compound & space group & system & method & remark & electron affinity [eV] \\
\hline
LaYO3 & P21/m & (010) surface, 7.5 Å film & vdW-DF-C09 & - & 0.94 \\
MgCdSTe & P3m1 & (11-20) face, 4.3 Å slab & PBEsol+D3(BJ) & - & 3.35 \\
Bi4SSe5 & - & substitutional Ga impurity at the Bi site (Ga_Bi) (site 2 of 4) in a sheet, 1/8 substitution & DFT-PBE & - & 4.78 \\
3R-MoSSe & R3m & sheet, 1 layer & hybrid DFT (HSE06) & doubtful & 3.44 \\
antimony(III) sulfide & C2/m & 2D slab, 2L & PBE+D3(BJ) & - & 4.81 \\
PbMgSeTe & R3m & (11-20) face, 6.4 Å slab & hybrid DFT (HSE06) & - & 3.73 \\
brucite-type CdH2O2 & - & 2D slab, 3L & rev-vdW-DF2 & - & 2.70 \\
BiSbSeTe2 & R3m & sheet, 2 layers & revPBE+D3(BJ) & doubtful & 4.49 \\
silicon disulfide & P4_2/nmc & 2D slab, 4L & DFT (LDA) & - & 4.34 \\
ZrGe2SiO8 & Cmmm & (1 0 0) face, 9.3 Å slab & DFT-PBE & - & 5.74 \\
MgZnO2 & P3m1 & (11-20) face, 9.8 Å slab & r2SCAN+rVV10 & - & 3.32 \\
LaBiO2I2 & - & 2D slab & DFT-PBEsol & doubtful & 5.13 \\